Computed values

With MACE-MPA-0 (machine-learned potential), we obtain for orthorhombic Co₂Si₂TaTi [Pmn2₁] (+1% [001] uniaxial strain) a strain energy of 1.012 meV per atom and a uniaxial stress (+ tensile, − compressive) of 2.460 GPa.
With PBE+D3(BJ), we obtain for CuPt-ordered InGaAs2 [R3m] a cell volume per atom of 25.8 A^3/atom.
Calculations on trigonal AsGaNb₂S₄ [P3̄m1] with PBEsol (remark: doubtful: it includes the strain energy of another functional's geometry) yield a ΔHf of -0.81 eV/atom.
With r2SCAN, we obtain for trigonal BaFe₂O₈Si₂ [P3̄c1] a magnetic moment per atom of 0.00 μB/atom.